Simulation summary

Formula	Space group	Method	Result
monoclinic MnInCl3	C2/m	r²SCAN+U+rVV10 shifted to the HSE06 gap	static refractive index n(0) 1.97; high-frequency relative permittivity 3.89; real refractive index (589 nm) 2.06; Δn(λ → ∞) 0.083; Δn(589 nm) 0.138; Abbe number 14
orthorhombic VWB2	Amm2	DFT-r2SCAN	maximum ρλ over the transport axes 11.5 ×10⁻¹⁶ Ω m²